Simulation summary

Co5FeNi2(100) (No. 139), 3.5 Å thick film
functional: DFT (r2SCAN)
average nearest-neighbour interatomic distance: 2.405 Å
height difference between the highest and lowest nuclei in the film: 1.923 Å
smallest interatomic separation: 2.388 Å

MnPdPt4 (No. 12)
functional: DFT (r2SCAN)
remark: not the ground state
heat of formation: -0.30 eV atom⁻¹

AgCN4H4 (No. 2), neutral interstitial H, calculated in a cell of 40 atoms
functional: DFT (LDA)
remark: doubtful: differences from other cells or methods may come from unequal k-meshes, smearings or other settings
largest on-site spin moment: 0.264 μ_B

Co2YZr(110) (No. 123), 6.8 Å thick film
functional: HSE12s
calculated band-gap energy: 0.00 eV

Al2Nb2Ti3(0001) (No. 166), 13.3 Å thick film
functional: hybrid DFT (HSE06)
remark: doubtful: it includes the strain energy of another functional's geometry
E_surf: 2.53 J/m^2

Sc3SeSi (No. 11)
functional: PET-MAD-S 1.6 (machine-learned potential)
heat of formation: -1.07 eV atom⁻¹

WVO4 (Pbcn), (010) surface, 11.0 Å film
functional: hybrid DFT (HSE06)
remark: not the ground state
calculated band-gap energy: 1.06 eV

Co2NiSi4Ti2(11-20) (No. 164), 3.8 Å thick film
functional: DFT (LDA)
electronic density of states near the Fermi level (within about 0.2 eV): 0.690 states/eV per atom

AlC2Hf3Ta2 (No. 8)
functional: DFT-PBEsol
calculated band-gap energy: 0.00 eV

YZn2Zr(110) (No. 225), 4.8 Å thick film
functional: DFT-PBEsol
calculated band-gap energy: 0.00 eV

BRbS3 (No. 14), Cs atom occupying a Rb lattice site, 1 in every 8 substituted
functional: r²SCANh
calculated widest band gap in the vicinity of the Fermi level: 3.435 eV
calculated electronic gap between occupied and empty levels: 3.435 eV

LaCuS2 (P3m1), (11-20) surface, 8.1 Å film
functional: HSE12
electron affinity: 1.94 eV

Ag3Sc3Se5Te (No. 157)
functional: DFT-PBEsol
heat of formation: -1.04 eV atom⁻¹

AsO8VY2 (No. 119), neutral interstitial O, vs. pure elements, 36 atoms/cell
functional: DFT (r2SCAN)
formation energy E_f: 1.36 eV

CuPd3Zn(110) (No. 63), 7.9 Å thick film
functional: GAM
calculated band-gap energy: 0.00 eV

Ba2H6Mg(111) (No. 225), 18.4 Å thick film
functional: hybrid DFT (HSE06)
E_vac − E_VBM: 4.29 eV